ZnBiF₆ (R3̄, no. 148), +2.4% [0001] uniaxial strain, lateral dimensions fixed by GGA-PBEsol => avg. NN distance r_NN 2.016 Å, minimum first-shell distance around F 1.996 Å, maximum distance from F to its first-shell neighbors 2.154 Å